First-principles data

crystal	system	method	remark	result
interstitial H defect in the near-interface region of a SiO₂/4H-SiC(11̄00) stack	1.7 Å into the amorphous SiO2 from interface 1, bonded to 1 O at charge +1, bonded to 1 O at charge -1	DFT-HSE06	one site in one model; its rebonding leaves an atom further out short of a bond; involves a charge that breaks a bond of the interface's own; the H stays a proton, with its electrons on the stack's own atoms	spin-only total magnetic moment of the supercell, charge state 0 1 μ_B; nearest-neighbour distance of the H atom (H–O), q = 0 0.963 Å; intrinsic atomic orbital (IAO) partial charge of H in charge state 0 0.39 e; peak single-atom spin from Hirshfeld population analysis, on C, in the 0 charge state 0.58 μ_B
Al₃O₃N glass	reaction Al-O + NH3 → Al-NH2 + H-O of one molecule with one Al-O bond, at one 1.98 Å bond picked for a low transition state, with the attacked Al bonded to 4 O and 1 N, and the leaving O to 3 Al at angles of 89° and 138° to the bond	r2SCAN+rVV10	this method missed its lab check on reaction energies; a learned potential made the glass; other bonds change too; the search is unsure in glasses with a metal; the attacked bond doesn't fully break	E(product) − E(empty glass) − E(free molecule) 0.44 eV
surface step AlH(N(CH₃)₂)* → H* + Al(N(CH₃)₂)* on Al-terminated NiAl (100)	-	harmonic transition-state theory on optB88-vdW//rev-vdW-DF2	the same calculation in rev-vdW-DF2 missed its lab check on barriers	log10 of the forward rate coefficient in s⁻¹ at 200 °C 10.2; log10 of the forward rate coefficient in s⁻¹ at 300 °C 10.8; log10 of the forward rate coefficient in s⁻¹ at 400 °C 11.2; log10 of the reverse rate constant in s⁻¹ at 300 °C, per site at unit coverages 9.2
TaI₅ adsorbed on the Si-terminated TaSi₂(101̄2) surface pre-covered by 6.5 I nm⁻²	1.53 nm² cell	rev-vdW-DF2	this method missed its lab check on clean surfaces; the surface itself rearranges; an adsorbed state may be short-lived; it may split as it lands; the search may have missed a lower arrangement of the layer; the clean surface was searched harder than the layer; it binds differently on the clean surface	weakening of adsorption relative to the clean surface (positive if weaker) 2.13 eV